First-principles data

CuGaAl in P4/nmm / DFT (r2SCAN) / c-axis resistivity–mean free path product: 10.03 10⁻¹⁶ Ω m²
VMoN in P4/nmm / DFT-PBEsol / c-axis resistivity–mean free path product: 12.70 10⁻¹⁶ Ω m²
Pd2AuSbSn in P3m1 / DFT (r2SCAN) / c-axis resistivity–mean free path product: 14.73 10⁻¹⁶ Ω m²
Y3Mg2Al in P4/mmm, cell parameters taken from Y3Ag2Al / DFT (r2SCAN) / c-axis resistivity–mean free path product: 19.36 10⁻¹⁶ Ω m²
BaNiSn3 in I4mm / DFT-PBEsol / c-axis resistivity–mean free path product: 24.52 10⁻¹⁶ Ω m²
ordered Hf0.5Ti0.5Sn in P4/mmm / DFT (r2SCAN) / c-axis resistivity–mean free path product: 16.17 10⁻¹⁶ Ω m²
YCuNiP2 in I-4m2 / DFT (r2SCAN) / c-axis resistivity–mean free path product: 7.355 10⁻¹⁶ Ω m²
Nb2Cu in P4/nmm, cell parameters taken from Nb2Au / DFT (r2SCAN) / c-axis resistivity–mean free path product: 16.47 10⁻¹⁶ Ω m²
CaIrGe3 in I4mm / DFT (r2SCAN) / c-axis resistivity–mean free path product: 13.49 10⁻¹⁶ Ω m²
SrRuCuSi2 in I-4m2 / DFT-PBEsol / c-axis resistivity–mean free path product: 19.44 10⁻¹⁶ Ω m²
Hf2Al in P63/mmc, cell parameters taken from Nb2Al / DFT-PBEsol / c-axis resistivity–mean free path product: 7.582 10⁻¹⁶ Ω m²
Ti2VC3 in P-3m1 / DFT (r2SCAN) / c-axis resistivity–mean free path product: 11.72 10⁻¹⁶ Ω m²